Simulation summary

crystal; symmetry; system; functional; heat of solution of Ru on V's site [eV]; heat of solution of Ru on V's site at saturation [eV]; change of volume by one atom of Ru on V's site [Å³]; binding energy of Ru on V's site with a vacancy [eV]
V2C; P-3m1; dilute Ru solute; DFT (r2SCAN); 0.70; 1.26; 0.6; 0.82